Simulation summary

According to VASP (LAK), the anion-first GaAs/Ga<sub>3</sub>InAs<sub>3</sub>Sb interface with Al–P pairs and Ga<sub>3</sub>InAs<sub>3</sub>Sb under −1.5% strain (remark: positive if it keeps its carrier in the second material) has a VBM offset of 0.256 eV and a conduction-band discontinuity ΔE<sub>C</sub> of 0.268 eV.

At the DFT code (PBEsol) level, Si: silicon with 1 F and 1 Sn added, and 3 Si removed, in charge state −1, structure 1486ff shows an energy change from the start of -1.23 eV.